Formula; Symmetry; Functional; Result
In2 Te8 Zn5; I-4m2, no. 119; Boltzmann equation in r²SCAN+rVV10; "off-diagonal share of the lattice thermal conductivity at room temperature from r2SCAN Boltzmann transport 2.10 %; ratio of κ_L in the most conductive direction to that in the least conductive at room temperature (Boltzmann transport, r²SCAN) 1.02; smallest principal value of the lattice thermal conductivity tensor at room temperature from the Boltzmann transport equation with r²SCAN 4.50 W/mK; mean relative phonon linewidth at room temperature (BTE, r2SCAN) 1.30 %; r2SCAN BTE lattice thermal conductivity at room temperature, averaged over x, y and z 4.56 W/mK"
9R-BaSiO3; -; Boltzmann equation in r²SCAN; "off-diagonal share of the lattice thermal conductivity at room temperature from r2SCAN Boltzmann transport 15.21 %; κ_L,max/κ_L,min (r2SCAN, 300 K) 1.77; r2SCAN phonon thermal conductivity κ_ph in the direction of poorest heat conduction at room temperature 3.32 W/mK; average frequency-normalised phonon broadening at room temperature at the r2SCAN level 5.4 %; r2SCAN BTE lattice thermal conductivity at room temperature, averaged over x, y and z 4.17 W/mK"
Mg2 S4 Se1 Zn3; I-4m2, no. 119; Boltzmann equation in r²SCAN+rVV10; "off-diagonal share of the lattice thermal conductivity at room temperature from r2SCAN Boltzmann transport 1.38 %; ratio of κ_L in the most conductive direction to that in the least conductive at room temperature (Boltzmann transport, r²SCAN) 1.83; lowest directional κ_L at room temperature (r2SCAN+vdW) 8.50 W/mK; mean relative phonon linewidth at room temperature (BTE, r2SCAN) 1.28 %; r2SCAN BTE lattice thermal conductivity at room temperature, averaged over x, y and z 13.17 W/mK"
Mg1 S1; F-43m, no. 216; Boltzmann equation in r²SCAN+rVV10; "off-diagonal share of the lattice thermal conductivity at room temperature from r2SCAN Boltzmann transport 0.47 %; ratio of κ_L in the most conductive direction to that in the least conductive at room temperature (Boltzmann transport, r²SCAN) 1.00; smallest principal value of the lattice thermal conductivity tensor at room temperature from the Boltzmann transport equation with r²SCAN 41.97 W/mK; mean relative phonon linewidth at room temperature (BTE, r2SCAN) 0.66 %; r2SCAN BTE lattice thermal conductivity at room temperature, averaged over x, y and z 41.97 W/mK; direction-averaged lattice thermal conductivity κ_L for 20 nm grains at room temperature from dispersion-corrected r2SCAN 10.02 W/mK"
Cu2 S3 Se1 Si1 Zn1; Cm, no. 8; Boltzmann equation in r²SCAN; "off-diagonal share of the lattice thermal conductivity at room temperature from r2SCAN Boltzmann transport 1.70 %; ratio of κ_L in the most conductive direction to that in the least conductive at room temperature (Boltzmann transport, r²SCAN) 1.15; r2SCAN phonon thermal conductivity κ_ph in the direction of poorest heat conduction at room temperature 6.47 W/mK; mean relative phonon linewidth at room temperature (BTE, r2SCAN) 2.49 %; r2SCAN BTE lattice thermal conductivity at room temperature, averaged over x, y and z 6.82 W/mK"
O3 Sr1 Zn2; Immm, no. 71; Boltzmann equation in r²SCAN; "off-diagonal share of the lattice thermal conductivity at room temperature from r2SCAN Boltzmann transport 9.72 %; ratio of κ_L in the most conductive direction to that in the least conductive at room temperature (Boltzmann transport, r²SCAN) 1.21; smallest principal value of the lattice thermal conductivity tensor at room temperature from the Boltzmann transport equation with r²SCAN 4.13 W/mK; mean relative phonon linewidth at room temperature (BTE, r2SCAN) 4.98 %; Tr(κ_L)/3 (r2SCAN, T = 300 K) 4.55 W/mK"
stannite Cu2ZnSiTe4; -; Boltzmann equation in r²SCAN; "off-diagonal share of the lattice thermal conductivity at room temperature from r2SCAN Boltzmann transport 1.37 %; ratio of κ_L in the most conductive direction to that in the least conductive at room temperature (Boltzmann transport, r²SCAN) 1.26; smallest principal value of the lattice thermal conductivity tensor at room temperature from the Boltzmann transport equation with r²SCAN 7.31 W/mK; mean relative phonon linewidth at room temperature (BTE, r2SCAN) 1.03 %; r2SCAN BTE lattice thermal conductivity at room temperature, averaged over x, y and z 8.58 W/mK; average lattice thermal conductivity at room temperature for a grain size of 20 nm (r2SCAN) 1.99 W/mK"
dmitryivanovite (CaAl2O4); -; Boltzmann equation in r²SCAN; "off-diagonal share of the lattice thermal conductivity at room temperature from r2SCAN Boltzmann transport 32.07 %; average frequency-normalised phonon broadening at room temperature at the r2SCAN level 2.0 %"
MgCd3Se4; P-43m; Boltzmann equation in r²SCAN+rVV10; "off-diagonal share of the lattice thermal conductivity at room temperature from r2SCAN Boltzmann transport 3.35 %; ratio of κ_L in the most conductive direction to that in the least conductive at room temperature (Boltzmann transport, r²SCAN) 1.00; smallest principal value of the lattice thermal conductivity tensor at room temperature from the Boltzmann transport equation with r²SCAN 4.73 W/mK; mean relative phonon linewidth at room temperature (BTE, r2SCAN) 1.86 %; r2SCAN BTE lattice thermal conductivity at room temperature, averaged over x, y and z 4.73 W/mK; direction-averaged lattice thermal conductivity κ_L for 20 nm grains at room temperature from dispersion-corrected r2SCAN 1.34 W/mK"
Gd7Pt2Te2; Imm2; Boltzmann equation in r²SCAN; "off-diagonal share of the lattice thermal conductivity at room temperature from r2SCAN Boltzmann transport 18.10 %; mean relative phonon linewidth at room temperature (BTE, r2SCAN) 2.99 %"
Ge1 Sc2 Te4; C2/m, no. 12; Boltzmann equation in r²SCAN+rVV10; "off-diagonal share of the lattice thermal conductivity at room temperature from r2SCAN Boltzmann transport 14.44 %; ratio of κ_L in the most conductive direction to that in the least conductive at room temperature (Boltzmann transport, r²SCAN) 1.30; smallest principal value of the lattice thermal conductivity tensor at room temperature from the Boltzmann transport equation with r²SCAN 1.05 W/mK; mean relative phonon linewidth at room temperature (BTE, r2SCAN) 4.21 %; r2SCAN BTE lattice thermal conductivity at room temperature, averaged over x, y and z 1.17 W/mK"
Ag1 In2 P1 Se2; I-4m2, no. 119; Boltzmann equation in r²SCAN+rVV10; "off-diagonal share of the lattice thermal conductivity at room temperature from r2SCAN Boltzmann transport 8.41 %; ratio of κ_L in the most conductive direction to that in the least conductive at room temperature (Boltzmann transport, r²SCAN) 2.71; smallest principal value of the lattice thermal conductivity tensor at room temperature from the Boltzmann transport equation with r²SCAN 0.57 W/mK; mean relative phonon linewidth at room temperature (BTE, r2SCAN) 4.87 %; r2SCAN BTE lattice thermal conductivity at room temperature, averaged over x, y and z 1.21 W/mK"
Sr2BeSi2O7; P-421m; Boltzmann equation in r²SCAN; "off-diagonal share of the lattice thermal conductivity at room temperature from r2SCAN Boltzmann transport 9.89 %; ratio of κ_L in the most conductive direction to that in the least conductive at room temperature (Boltzmann transport, r²SCAN) 1.22; smallest principal value of the lattice thermal conductivity tensor at room temperature from the Boltzmann transport equation with r²SCAN 4.11 W/mK; average frequency-normalised phonon broadening at room temperature at the r2SCAN level 1.6 %; r2SCAN BTE lattice thermal conductivity at room temperature, averaged over x, y and z 4.70 W/mK"
Ca3 O4 Sr1; Pm-3m, no. 221; Boltzmann equation in r²SCAN; "off-diagonal share of the lattice thermal conductivity at room temperature from r2SCAN Boltzmann transport 3.28 %; ratio of κ_L in the most conductive direction to that in the least conductive at room temperature (Boltzmann transport, r²SCAN) 1.00; r2SCAN phonon thermal conductivity κ_ph in the direction of poorest heat conduction at room temperature 11.0 W/mK; mean relative phonon linewidth at room temperature (BTE, r2SCAN) 2.91 %; r2SCAN BTE lattice thermal conductivity at room temperature, averaged over x, y and z 10.97 W/mK"
Ga2 Ge1 N4 Zn1; I-42m, no. 121; Boltzmann equation in r²SCAN; "off-diagonal share of the lattice thermal conductivity at room temperature from r2SCAN Boltzmann transport 0.22 %; ratio of κ_L in the most conductive direction to that in the least conductive at room temperature (Boltzmann transport, r²SCAN) 1.05; smallest principal value of the lattice thermal conductivity tensor at room temperature from the Boltzmann transport equation with r²SCAN 84.78 W/mK; mean relative phonon linewidth at room temperature (BTE, r2SCAN) 0.39 %; r2SCAN BTE lattice thermal conductivity at room temperature, averaged over x, y and z 86.11 W/mK; average lattice thermal conductivity at room temperature for a grain size of 20 nm (r2SCAN) 11.1 W/mK"
Gd3MgO; Pm-3m; Boltzmann equation in r²SCAN; "off-diagonal share of the lattice thermal conductivity at room temperature from r2SCAN Boltzmann transport 1.11 %; mean relative phonon linewidth at room temperature (BTE, r2SCAN) 1.12 %"